reaction TiCpCl3* → TiCpCl2* + Cl* on Al-terminated γ-TiAl(110) precovered with 6.6 H per nm², 1.37 nm² cell by optB88-vdW//rev-vdW-DF2 (remark: the same calculation in rev-vdW-DF2 missed its lab check on clean surfaces' barriers; counts from the reactant's rearranged layer; the top may be too high, as its layer is in a higher form than the reactant's) => energy of the transition state relative to the gas-phase reactant -1.82 eV
amorphous HfO2 on amorphous In3GaZn2O8, In atom (bonded to 6 O at 2.03 to 2.36 Å; bonded to the added O; 0.9 Å into the amorphous In3GaZn2O8 from the interface) at interstitial O (charge -2; 0.7 Å into the amorphous HfO2 from the interface) in a stack by PBEsol ΔSCF on HSE06 geometries (remark: atoms' shifts narrowly missed their lab check; one small model of the interface; includes a wider rearrangement of the stack) => core-level In 3d binding-energy shift (relative to the same atom without the defect) -0.79 eV, initial-state part of the In 3d shift (relative to the same atom without the defect) -0.81 eV, final-state (screening) part of the In 3d shift (relative to the same atom without the defect) 0.02 eV
monoclinic zirconium oxide, La-on-Zr substitution neighboring an Y-on-Zr substitution, charge -1, spin 1/2, about C1 symmetry, nucleus: Zr with 7 O at 2.05 to 2.25 Å, 3.07 Å from the atom with the most spin by PBEsol on HSE06 geometries (remark: this charge is never the stable one; the isotropic part lacks core polarization) => axial ⁹¹Zr hyperfine coupling b (A∥ = a + 2b) 0.17 MHz
a-In-Zn-O (cation ratio In:Zn = 5:1), In atom (bonded to 5 O; 2.70 Å from the defect) at an O vacancy with one H 2.3 Å away (charge -1; as H on metal; the missing O was bonded to 1 In and 2 Zn; the metals nearest to the vacant site are Zn at 1.5 Å, Zn at 1.6 Å, In at 1.8 Å, In at 3.0 Å and In at 3.7 Å) by r²SCAN (remark: not checked against measurements; a learned potential made the glass; it may ionize in a larger cell; metals trap two of the electrons, and in HSE06 such forms are almost never as stable as charge +1; without the cell's charged background, about 0.2 eV higher per unit of positive charge; with the core hole its sign may differ) => initial-state In 1s binding-energy shift (relative to its element's mean in the defect-free film) 0.25 eV, initial-state In 1s binding-energy shift (relative to the same atom without the defect) -0.05 eV
h-BN [P63/mmc], vacancy of B, at the measured lattice, charge 0, spin 1/2, about C2v symmetry, nucleus: N with 3 B at 1.44 to 1.45 Å, 2.38 Å from the atom with the most spin, mean of 4 alike by r2SCAN on HSE06 geometries (remark: may be spin-contaminated; the sign means little, as η is near 1) => quadrupole coupling eQVzz/h of ¹⁴N -0.32 MHz
the gas-phase abstraction Ru(EtCp)2 + F → Ru(cyclo[C(CHCH3)CHCHCHCH])(EtCp) + HF by PW6B95-D3(BJ)//ωB97X-D3(BJ) (remark: the same calculation in ωB97M-V missed its lab check on transition metals' reaction enthalpies) => reaction enthalpy at 298 K -189.7 kJ/mol
Al–CH3 bond cleavage in adsorbed Al(CH3) to give adsorbed fragments on Pt(111) by harmonic transition-state theory on RPBE//rev-vdW-DF2 (remark: a much lower path may exist) => log10 of the forward rate constant in s⁻¹ (200 °C) -3.8, log10 of the forward rate constant in s⁻¹ (300 °C) -1.0, log10 of the forward rate constant in s⁻¹ (400 °C) 0.9, log10 of the backward rate constant in s⁻¹ (300 °C, per site at unit coverages) 7.5
Rh(C2H4)2(C5H7O2) on O-precovered Rh(211) (7.9 O per nm²), 1.78 nm² cell, acac: acetylacetonate by rev-vdW-DF2 (remark: this method missed its lab check on clean surfaces; the surface itself rearranges) => adsorption energy (negative if bound) -1.65 eV